Computed values

According to r2SCAN+rVV10, Rh(111) on CaF2(111) (fluorite structure) has a spacing of 2.51 Å.
According to r2SCAN+rVV10 with HSE06 band edges, a film of Ba2ZnN2 (001) on monoclinic Ga2O3 (100) has a valence offset (film less substrate) of 3.62 eV and a conduction offset (film less substrate) of 0.638 eV.
According to r2SCAN+rVV10 with HSE06 band edges, a film of AgSbF6 (110) on InGaP2 (112) [zincblende (110)] has a valence offset (film less substrate) of -2.17 eV and a conduction offset (film less substrate) of -0.610 eV.
At the r2SCAN+rVV10 level, the AgInSe2 (103)/BaO (100) interface shows a work of separation of 0.573 J/m², a shortest distance across of 1.90 Å and an interface dipole of 2.57 eV.
According to r2SCAN+rVV10, Rh(111) on K-ended KMgF3(001) (cubic perovskite structure) has a spacing of 3.03 Å.
At the r2SCAN+rVV10 with HSE06 band edges level, R-3c Al2O3(01-12) on I4/mmm BaO2(110) shows a valence offset (film less substrate) of -1.06 eV and a conduction offset (film less substrate) of 3.28 eV.
According to r2SCAN+rVV10 with HSE06 band edges, a film of Si (111) on ThO2 (111) has a valence offset (film less substrate) of 4.27 eV and a conduction offset (film less substrate) of -0.643 eV.
At the HSE06 + spin-orbit coupling level, the In0.375Al0.4375Ga0.1875As0.3125Sb0.6875/Al0.625Ga0.375As0.375Sb0.625 interface, pseudomorphic on Al0.625Ga0.375Sb(001) shows a hole barrier from the first layer into the second of 0.0228 eV and a computed second layer's gap of 1.11 eV.
At the r2SCAN+rVV10 with HSE06 band edges level, a film of RbSmS2 (0001) on SrCN2 (01-12) (remark: 4f levels left out) shows a valence offset (film less substrate) of 2.53 eV and a conduction offset (film less substrate) of 1.21 eV.
At the r2SCAN+rVV10 with HSE06 band edges level, ZrSi2 (010) on top of SiO2 (001) [P41212] (remark: this method failed a lab check: a barrier's change between two metals on one substrate) shows an electron barrier of 3.10 eV and a hole barrier of 4.45 eV.
According to r2SCAN+rVV10 with HSE06 band edges, I41/amd HfSiO4(100) on P-3m1 Pr2O3(0001) (remark: 4f levels left out) has a valence offset (film less substrate) of -1.16 eV and a conduction offset (film less substrate) of 0.934 eV.
At the r2SCAN+rVV10 with HSE06 band edges level, ZrO2 (210) (polar orthorhombic hafnia structure) covered by Rh (111) shows an electron barrier of 2.53 eV.
According to r2SCAN+rVV10 with HSE06 band edges, P4/nmm BiOF(001) on Fm-3m BaSe(100) has a valence offset (film less substrate) of -2.60 eV and a conduction offset (film less substrate) of -1.07 eV.
At the r2SCAN+rVV10 level, the B6O (0001)/Li2O (111) interface shows a work of separation of 0.439 J/m², a shortest distance across of 2.36 Å and an interface dipole of 1.58 eV.
According to r2SCAN+rVV10 with HSE06 band edges, Fm-3m TbAs(100) on Fm-3m Na2O(110) (remark: this method failed a lab check: a barrier's change between two metals on one substrate; 4f levels left out) has an electron barrier of 0.306 eV and a hole barrier of 3.29 eV.
According to r2SCAN+rVV10, Pnma Sr3GeO(100) on F-43m InAs(110) has a work of separation of 1.28 J/m², a shortest distance across of 2.57 Å and an interface dipole of -2.64 eV.
According to r2SCAN meta-GGA, CuIn3Sb2Te2 [P-4m2] has a shear modulus of 22 GPa and a Young's modulus of 56 GPa.
According to r2SCAN+rVV10 with HSE06 band edges, a film of HfO2 (001) [Pbca] on GeAsSe (001) has a valence offset (film less substrate) of -1.91 eV and a conduction offset (film less substrate) of 1.82 eV.
According to r2SCAN+rVV10 with HSE06 band edges, LaOCl on antimonene (remark: this method failed a lab check: barrier for holes) has a hole barrier from the lower sheet into the upper of 3.21 eV.
At the r2SCAN+rVV10 level, the TiSi2 (010) [Fddd]/t-HfO2 (001) interface shows a shortest distance across of 1.80 Å and an interface dipole of 0.159 eV.
According to r2SCAN+rVV10, the Gd3NbO7 (100)/YNiSb (110) interface has a work of separation of 1.39 J/m² and a shortest distance across of 2.22 Å.
According to r2SCAN+rVV10, the Ta2Se3 (10-1)/t-HfO2 (001) interface, lattice match 2 has a shortest distance across of 2.95 Å and an interface dipole of -0.0773 eV.
At the r2SCAN+rVV10 level, the Sb2S3 (100)/ZrGeTe4 (010) interface shows a work of separation of 0.370 J/m², a shortest distance across of 3.51 Å and an interface dipole of 0.189 eV.
At the r2SCAN meta-GGA level, S in Cu at 600 K shows a segregation energy at the deepest site of -1.27 eV and a volume added per dissolved atom of 3.91 Å³.